According to transition-state theory with Eckart tunneling on r2SCAN-D4//ωB97X-D3(BJ), the gas-phase protolysis MoCl5 + CH3CH(CH3)OH → Mo(CH3CH(CH3)O)Cl4 + HCl (remark: the same calculation in ωB97M-V missed its lab check on rates) has a log10 rate constant (cm3 molecule-1 s-1, 100 °C, high-P limit) of -13.1, a log10 rate constant (cm3 molecule-1 s-1, 200 °C, high-P limit) of -13.7, a log10 rate constant (cm3 molecule-1 s-1, 300 °C, high-P limit) of -14.0 and a log10 rate constant (cm3 molecule-1 s-1, 400 °C, high-P limit) of -14.2. At the transition-state theory with Eckart tunneling on PBE0-D3(BJ)//ωB97X-D3(BJ) level, the gas-phase ligand exchange SiH2Cl2 + Zn(C2H5)2 → SiHCl2CH2CH3 + ZnH(C2H5) (remark: not checked against measurements) shows a log10 rate constant (cm3 molecule-1 s-1, 100 °C, high-P limit) of -28.3, a log10 rate constant (cm3 molecule-1 s-1, 200 °C, high-P limit) of -25.6, a log10 rate constant (cm3 molecule-1 s-1, 300 °C, high-P limit) of -23.8 and a log10 rate constant (cm3 molecule-1 s-1, 400 °C, high-P limit) of -22.5. According to transition-state theory with Eckart tunneling on r2SCAN-D4//ωB97X-D3(BJ), the gas-phase reaction NbCl₅ + HI → NbCl₄I + HCl (remark: the same calculation in ωB97M-V missed its lab check on rates) has a log10 rate constant (cm3 molecule-1 s-1, 100 °C, high-P limit) of -16.1, a log10 rate constant (cm3 molecule-1 s-1, 200 °C, high-P limit) of -15.5, a log10 rate constant (cm3 molecule-1 s-1, 300 °C, high-P limit) of -15.0 and a log10 rate constant (cm3 molecule-1 s-1, 400 °C, high-P limit) of -14.6. At the transition-state theory with Eckart tunneling on CCSD(T)//ωB97X-D3(BJ) level, the gas-phase reaction In(CH₃)₃ + HI → In(CH₃)₂I + CH₄ (remark: the same calculation in ωB97M-V missed its lab check on rates; its basis overbinds saddles with such heavy atoms, so the barrier is probably too low) shows a log10 rate constant (cm3 molecule-1 s-1, 100 °C, high-P limit) of -14.8, a log10 rate constant (cm3 molecule-1 s-1, 200 °C, high-P limit) of -14.5, a log10 rate constant (cm3 molecule-1 s-1, 300 °C, high-P limit) of -14.3 and a log10 rate constant (cm3 molecule-1 s-1, 400 °C, high-P limit) of -14.2. At the transition-state theory with Eckart tunneling on PBE0-D3(BJ)//ωB97X-D3(BJ) level, the gas-phase reaction Si(CH3)3(N(CH3)2) + cyclo[OSiH2OSiH2OSiH2] → Si(CH3)3(OSiH2OSiH2OSiH2N(CH3)2) (second reactant: a molecular model of a siloxane ring of three Si; surface modeled: silica) (remark: not checked against measurements) shows a log10 rate constant (cm3 molecule-1 s-1, 100 °C, high-P limit) of -30.0, a log10 rate constant (cm3 molecule-1 s-1, 200 °C, high-P limit) of -27.1, a log10 rate constant (cm3 molecule-1 s-1, 300 °C, high-P limit) of -25.3 and a log10 rate constant (cm3 molecule-1 s-1, 400 °C, high-P limit) of -23.9. At the transition-state theory with Eckart tunneling on ωB97M-V//ωB97X-D3(BJ) level, gas-phase HCl activation by Mo(CO)₅ through oxidative addition to yield MoHCl(CO)₅ (remark: this method missed its lab check on rates; part of the path wasn't followed, so the barrier may be higher; overstated, as the saddle lies below the reactants; may be far slower at low pressure) shows a log10 rate constant (cm3 molecule-1 s-1, 100 °C, high-P limit) of -11.7, a log10 rate constant (cm3 molecule-1 s-1, 200 °C, high-P limit) of -11.9, a log10 rate constant (cm3 molecule-1 s-1, 300 °C, high-P limit) of -12.0 and a log10 rate constant (cm3 molecule-1 s-1, 400 °C, high-P limit) of -12.0. According to transition-state theory with Eckart tunneling on ωB97M-V//ωB97X-D3(BJ), the gas-phase abstraction Cu(acac)2 + CH3 → Cu(CH3C(O)CHC(CH2)O)(acac) + CH4 (acac: acetylacetonate) (remark: not checked against measurements) has a log10 rate constant (cm3 molecule-1 s-1, 100 °C, high-P limit) of -17.6, a log10 rate constant (cm3 molecule-1 s-1, 200 °C, high-P limit) of -16.7, a log10 rate constant (cm3 molecule-1 s-1, 300 °C, high-P limit) of -16.0 and a log10 rate constant (cm3 molecule-1 s-1, 400 °C, high-P limit) of -15.4. At the transition-state theory with Eckart tunneling on r2SCAN-D4//ωB97X-D3(BJ) level, the gas-phase reaction MoOCl4 + HOSiH2OSiH2OH → MoO(OSiH2OSiH2OH)Cl3 + HCl (path: proton relay through the neighboring OH; second reactant: a molecular model of a pair of neighbouring silanols; surface modeled: silica) (remark: not checked against measurements; the direct proton transfer may be lower) shows a log10 rate constant (cm3 molecule-1 s-1, 100 °C, high-P limit) of -16.9, a log10 rate constant (cm3 molecule-1 s-1, 200 °C, high-P limit) of -16.9, a log10 rate constant (cm3 molecule-1 s-1, 300 °C, high-P limit) of -16.9 and a log10 rate constant (cm3 molecule-1 s-1, 400 °C, high-P limit) of -16.9. According to transition-state theory with Eckart tunneling on PW6B95-D3(BJ)//ωB97X-D3(BJ), the gas-phase protolysis Ir(EtCp)(chd) + HCl → Ir(chd)Cl + EtCpH (EtCpH: 1-ethylcyclopentadiene, chd: 1,3-cyclohexadiene) (remark: the same calculation in ωB97M-V missed its lab check on rates) has a log10 rate constant (cm3 molecule-1 s-1, 100 °C, high-P limit) of -29.1, a log10 rate constant (cm3 molecule-1 s-1, 200 °C, high-P limit) of -25.8, a log10 rate constant (cm3 molecule-1 s-1, 300 °C, high-P limit) of -23.6 and a log10 rate constant (cm3 molecule-1 s-1, 400 °C, high-P limit) of -22.1. At the transition-state theory with Eckart tunneling on ωB97M-V//ωB97X-D3(BJ) level, the gas-phase reaction H2O + Si(CH3)(OSiH3)3 → CH4 + Si(OH)(OSiH3)3 (second reactant: a molecular model of a methyl; surface modeled: a low-k organosilicate) (remark: not checked against measurements) shows a log10 rate constant (cm3 molecule-1 s-1, 100 °C, high-P limit) of -38.6, a log10 rate constant (cm3 molecule-1 s-1, 200 °C, high-P limit) of -33.5, a log10 rate constant (cm3 molecule-1 s-1, 300 °C, high-P limit) of -30.1 and a log10 rate constant (cm3 molecule-1 s-1, 400 °C, high-P limit) of -27.7. At the transition-state theory with Eckart tunneling on PW6B95-D3(BJ)//ωB97X-D3(BJ) level, the gas-phase ligand exchange SiH3N(CH3)2 + Al(N(CH3)2)3 → SiH2(N(CH3)2)2 + AlH(N(CH3)2)2 (remark: not checked against measurements; a lower saddle may exist; overstated, as the saddle lies below the reactants) shows a log10 rate constant (cm3 molecule-1 s-1, 100 °C, high-P limit) of -16.0, a log10 rate constant (cm3 molecule-1 s-1, 200 °C, high-P limit) of -16.2, a log10 rate constant (cm3 molecule-1 s-1, 300 °C, high-P limit) of -16.4 and a log10 rate constant (cm3 molecule-1 s-1, 400 °C, high-P limit) of -16.4. At the transition-state theory with Eckart tunneling on PW6B95-D3(BJ)//ωB97X-D3(BJ) level, the gas-phase reaction TaI₅ + HCl → TaClI₄ + HI (remark: the same calculation in ωB97M-V missed its lab check on rates) shows a log10 rate constant (cm3 molecule-1 s-1, 100 °C, high-P limit) of -15.1, a log10 rate constant (cm3 molecule-1 s-1, 200 °C, high-P limit) of -14.7, a log10 rate constant (cm3 molecule-1 s-1, 300 °C, high-P limit) of -14.4 and a log10 rate constant (cm3 molecule-1 s-1, 400 °C, high-P limit) of -14.1. According to transition-state theory with Eckart tunneling on ωB97M-V//ωB97X-D3(BJ), the gas-phase reaction HfCpCl3 + SiCl(OSiH3)3 → HfCl4 + Si(OSiH3)3(cyclo[CHCHCHCHCH]) (second reactant: a molecular model of a chloride; surface modeled: silica) (remark: not checked against measurements) has a log10 rate constant (cm3 molecule-1 s-1, 100 °C, high-P limit) of -46.5, a log10 rate constant (cm3 molecule-1 s-1, 200 °C, high-P limit) of -40.6, a log10 rate constant (cm3 molecule-1 s-1, 300 °C, high-P limit) of -36.6 and a log10 rate constant (cm3 molecule-1 s-1, 400 °C, high-P limit) of -33.8. According to transition-state theory with Eckart tunneling on CCSD(T)//ωB97X-D3(BJ), the gas-phase reaction CH3C(O)OH + cyclo[OSiH2OSiH2] → CH3C(O)OSiH2OSiH2OH (second reactant: a molecular model of a siloxane ring of two Si; surface modeled: silica) (remark: not checked against measurements; overstated, as the saddle lies below the reactants) has a log10 rate constant (cm3 molecule-1 s-1, 100 °C, high-P limit) of -11.6, a log10 rate constant (cm3 molecule-1 s-1, 200 °C, high-P limit) of -12.2, a log10 rate constant (cm3 molecule-1 s-1, 300 °C, high-P limit) of -12.6 and a log10 rate constant (cm3 molecule-1 s-1, 400 °C, high-P limit) of -12.9. At the transition-state theory with Eckart tunneling on r2SCAN-D4//ωB97X-D3(BJ) level, the gas-phase oxidative addition IrCl(CO)3 + HCl → IrHCl2(CO)3 (remark: the same calculation in ωB97M-V missed its lab check on rates; may be far slower at low pressure) shows a log10 rate constant (cm3 molecule-1 s-1, 100 °C, high-P limit) of -22.7, a log10 rate constant (cm3 molecule-1 s-1, 200 °C, high-P limit) of -20.7, a log10 rate constant (cm3 molecule-1 s-1, 300 °C, high-P limit) of -19.4 and a log10 rate constant (cm3 molecule-1 s-1, 400 °C, high-P limit) of -18.4. At the transition-state theory with Eckart tunneling on ωB97M-V//ωB97X-D3(BJ) level, the gas-phase ligand exchange Al(CH3CH(CH3)O)(CH3)2 + Si2H6 → AlH(CH3CH(CH3)O)(CH3) + CH3SiH2SiH3 (remark: not checked against measurements) shows a log10 rate constant (cm3 molecule-1 s-1, 100 °C, high-P limit) of -30.8, a log10 rate constant (cm3 molecule-1 s-1, 200 °C, high-P limit) of -27.7, a log10 rate constant (cm3 molecule-1 s-1, 300 °C, high-P limit) of -25.7 and a log10 rate constant (cm3 molecule-1 s-1, 400 °C, high-P limit) of -24.2.